We ran HSE06 hybrid DFT on W replacing Hf (WHf) in o-HfO2 (#29) (charge -2, spin 1, about C1 symmetry, nucleus: O with 3 Hf at 2.12 to 2.24 Å and 1 W at 2.20 Å, 2.2 Å from the atom with the most spin) (remark: this charge is never the stable one; the electron may be partly the host's own) and found that its isotropic ¹⁷O hyperfine coupling a is -5.19 MHz, its axial ¹⁷O hyperfine coupling b (A∥ = a + 2b) is 2.22 MHz, its quadrupole coupling eQVzz/h of ¹⁷O is 1.42 MHz, its field-gradient asymmetry η is 0.89, its net spin on the atom (in its Voronoi cell) is 0.073 electrons and its net s spin on the atom (in its PAW sphere) is 0.001 electrons. We ran PBEsol on HSE06 geometries on a pair made of Y replacing Al and the O self-interstitial (Y_Al–O_i) in corundum (Al2O3) (charge +2, spin 1, about C1 symmetry, nucleus: O with 3 Al at 1.90 to 2.17 Å, 1 O at 2.08 Å and 1 Y at 2.35 Å, 4.87 Å from the atom with the most spin) and found that its isotropic ¹⁷O hyperfine coupling a is -13.7 MHz, its axial ¹⁷O hyperfine coupling b (A∥ = a + 2b) is -35.4 MHz, its quadrupole coupling eQVzz/h of ¹⁷O is -5.61 MHz and its net spin on the atom (in its Voronoi cell) is 0.445 electrons. We ran HSE06 hybrid DFT on Ru on Zr's site in monoclinic ZrO2 (P21/c) (charge -1, spin 1/2, about C1 symmetry, nucleus: O with 1 Ru at 1.99 Å and 2 Zr at 2.02 to 2.14 Å, 1.99 Å from the atom with the most spin) and found that its isotropic ¹⁷O hyperfine coupling a is -0.14 MHz, its axial ¹⁷O hyperfine coupling b (A∥ = a + 2b) is -6.36 MHz, its quadrupole coupling eQVzz/h of ¹⁷O is -3.35 MHz, its field-gradient asymmetry η is 0.55, its net spin on the atom (in its Voronoi cell) is 0.034 electrons and its net p spin on the atom (in its PAW sphere) is 0.017 electrons.